DFT results

Formula & Symmetry & Theory & Result \\
\hline
YRh$_3$SiB & P-6m2 & DFT-r2SCAN & colour CIELAB (L*) 83; colour CIELAB (a*) -5; colour CIELAB (b*) 11; colour CIELAB (C*) 12 \\
Ta$_8$Ru & I4/mmm & DFT-r2SCAN & nearest neighbours (Ta–Ru) 2.79 Å; nearest neighbours (Ta–Ta) 2.83 Å \\
YSnTe3 & C2/m & r2SCAN+rVV10 & resistivity times mean free path along worst axis 743 ×10⁻¹⁶ Ω m² \\
VRuRhPt & Pmmm & DFT-r2SCAN & resistivity times mean free path along worst axis 11.7 ×10⁻¹⁶ Ω m² \\